{"compound": "trigonal Mg3Y3PtPd2", "space_group": "P31m", "method": "MS0", "near-Fermi-level density of states (DOS, window half-width ≈ 0.4 eV) [states/eV per atom]": 0.695}
{"compound": "tetragonal MoRu4Al3", "space_group": "I4/mmm", "system": "Ru_Mo^{0} center, supercell of 32 atoms", "method": "GGA-PBEsol", "near-Fermi-level density of states (DOS, window half-width ≈ 0.4 eV) [states/eV per atom]": 0.592}
{"compound": "half-Heusler CaAuBi", "method": "r²SCAN", "near-Fermi-level density of states (DOS, window half-width ≈ 0.4 eV) [states/eV per atom]": 0.116}
{"compound": "triclinic ZrTi2V3C6", "space_group": "P-1", "system": "Vac_C^{0} center (next to 2 Ti, 3 V and 1 Zr), supercell of 24 atoms", "method": "r2SCAN+SOC", "near-Fermi-level density of states (DOS, window half-width ≈ 0.4 eV) [states/eV per atom]": 0.403}
{"compound": "tetragonal TiNbMo6", "space_group": "P4/mmm", "method": "GAM", "near-Fermi-level density of states (DOS, window half-width ≈ 0.4 eV) [states/eV per atom]": 0.686}
{"compound": "hexagonal Ca2RhIn3", "space_group": "P6_3/mmc", "system": "In_i^{0} center, supercell of 36 atoms", "method": "r2SCAN+SOC", "near-Fermi-level density of states (DOS, window half-width ≈ 0.4 eV) [states/eV per atom]": 0.407}
{"compound": "hexagonal AlB2", "space_group": "P6/mmm", "system": "Mn_Al center, sublattice concentration 1/24", "method": "LDA", "near-Fermi-level density of states (DOS, window half-width ≈ 0.4 eV) [states/eV per atom]": 0.141, "spin polarisation in the vicinity of the Fermi level [%]": 4.40, "total magnetic moment per cell [μ_B]": 2.102, "largest local magnetic moment (spin contribution) [μ_B]": 1.847}
{"compound": "Sc10Sn3Sb3", "space_group": "P31m", "system": "Al substituting for Sb, 1 in 9", "method": "GGA-PBEsol", "near-Fermi-level density of states (DOS, window half-width ≈ 0.4 eV) [states/eV per atom]": 0.822}
{"compound": "cubic AuAl7", "space_group": "Fm-3m", "system": "C_i^{0} center, supercell of 64 atoms", "method": "LAK", "near-Fermi-level density of states (DOS, window half-width ≈ 0.4 eV) [states/eV per atom]": 0.320}
{"compound": "rhombohedral Ti2V2C3N", "space_group": "R-3m", "system": "Fe_V center, sublattice concentration 1/8", "method": "AM05", "near-Fermi-level density of states (DOS, window half-width ≈ 0.4 eV) [states/eV per atom]": 0.418}
{"compound": "A15 Nb3Ir", "method": "HISS", "near-Fermi-level density of states (DOS, window half-width ≈ 0.4 eV) [states/eV per atom]": 0.396}
{"compound": "TiNbMoS6", "system": "nanosheet", "method": "WC", "remark": "doubtful: the average over energy may be far from the value at the Fermi level itself, and can even change the other way", "near-Fermi-level density of states (DOS, window half-width ≈ 0.4 eV) [states/eV per atom]": 0.637}
{"compound": "hexagonal Ta4SnC2As", "space_group": "P-6m2", "system": "W_Ta center (site 1 of 2), sublattice concentration 1/16", "method": "LDA", "near-Fermi-level density of states (DOS, window half-width ≈ 0.4 eV) [states/eV per atom]": 0.400}
{"compound": "trigonal Nb5V2CN6", "space_group": "P3m1", "system": "P_N center (site 2 of 6), 16.7% P doping", "method": "r²SCAN", "near-Fermi-level density of states (DOS, window half-width ≈ 0.4 eV) [states/eV per atom]": 0.317}
{"compound": "tetragonal TaMnIrRh", "space_group": "I-4m2", "system": "Ir_Ta^{0} center, supercell of 32 atoms", "method": "TASK", "near-Fermi-level density of states (DOS, window half-width ≈ 0.4 eV) [states/eV per atom]": 0.505, "spin polarisation in the vicinity of the Fermi level [%]": -12.44, "total magnetic moment per cell [μ_B]": 0.690, "largest local magnetic moment (spin contribution) [μ_B]": 3.981}
{"compound": "hexagonal SrHfCu4Al2", "space_group": "P-6m2", "system": "Hf_Cu^{0} center (11-fold site), supercell of 32 atoms", "method": "r2SCAN+D3(BJ)-ATM", "near-Fermi-level density of states (DOS, window half-width ≈ 0.4 eV) [states/eV per atom]": 0.508}